Calculated properties

HfNi₂Te₃ (space group C2/m), (001) facet, 14.2 Å slab
functional: HSE06
density of states within about 0.2 eV of the Fermi level: 0.513 states/eV per atom

La₂Cu₃Si (space group P6₃/mmc), (101̄0) facet, 4.8 Å slab
functional: r2SCAN+rVV10
density of states within about 0.2 eV of the Fermi level: 0.802 states/eV per atom